NiB(010) deposited on Si2N2O(010) by r2SCAN+rVV10 (remark: this method failed a lab check: work of separation) → ideal work of separation 1.66 J/m^2
Fm-3m BaF2(110) on Pm-3m LaAlO3(110), fit 2 by r2SCAN+rVV10 → ideal work of separation 0.876 J/m^2, minimum interfacial distance 1.86 Å, dipole potential step across the interface -1.93 eV
NbC(100) deposited on BeTe(100), coincidence cell 2 by r2SCAN+rVV10 (remark: this method failed a lab check: work of separation) → ideal work of separation 1.05 J/m^2
CrO2(110) deposited on Pt2Si(100), coincidence cell 2 by r2SCAN+rVV10 → ideal work of separation 1.49 J/m^2, minimum interfacial distance 1.66 Å, Φ(film) − Φ(substrate) 0.586 eV
CrO2(110) deposited on Na(110) by r2SCAN+rVV10 → ideal work of separation 2.58 J/m^2, minimum interfacial distance 2.18 Å, Φ(film) − Φ(substrate) 3.15 eV
SiO2(101) (P41212) deposited on CdCl2(0001) by r2SCAN+rVV10 → ideal work of separation 1.08 J/m^2, minimum interfacial distance 2.04 Å, dipole potential step across the interface 3.25 eV
ZnO(10-10) deposited on Hf2N2S(0001) by r2SCAN+rVV10 → ideal work of separation 1.80 J/m^2, minimum interfacial distance 2.03 Å, dipole potential step across the interface -0.481 eV
Ta2N(10-10) deposited on cubic ZnS(110) by r2SCAN+rVV10 (remark: this method failed a lab check: work of separation) → ideal work of separation 1.93 J/m^2
ZnO(10-10) deposited on TbVO4(110) by r2SCAN+rVV10 → ideal work of separation 1.01 J/m^2, minimum interfacial distance 1.99 Å, dipole potential step across the interface -0.776 eV
P2/c InNbO4(010) on P63mc GaN(10-10) by r2SCAN+rVV10 → ideal work of separation 2.22 J/m^2, minimum interfacial distance 1.91 Å, dipole potential step across the interface -0.728 eV
Fd-3m NdMg2(111) on P63mc GaN(10-10) by r2SCAN+rVV10 (remark: this method failed a lab check: work of separation) → ideal work of separation 2.77 J/m^2
C2/m Ni3Sn4(001) on Pm-3m BaZrO3(100) by r2SCAN+rVV10 (remark: this method failed a lab check: work of separation) → ideal work of separation 0.908 J/m^2
hexagonal GaN(10-10) deposited on Zr3GeO8(001) by r2SCAN+rVV10 → ideal work of separation 1.44 J/m^2, minimum interfacial distance 1.92 Å, dipole potential step across the interface -0.218 eV
CeO2(110) deposited on AlP(110) by r2SCAN+rVV10 → ideal work of separation 2.03 J/m^2, minimum interfacial distance 1.78 Å, dipole potential step across the interface -2.55 eV
AlP(110) deposited on zinc-blende BN(110) by r2SCAN+rVV10 → ideal work of separation 0.526 J/m^2, minimum interfacial distance 2.00 Å, dipole potential step across the interface -0.175 eV
ScPO4(100) with a TiN(001) overlayer by r2SCAN+rVV10 (remark: this method failed a lab check: a work of adhesion's change between two substrates) → ideal work of separation 0.800 J/m^2, effective work of adhesion min(W_sep, 2γ_metal) 0.803 J/m^2, θc 123 °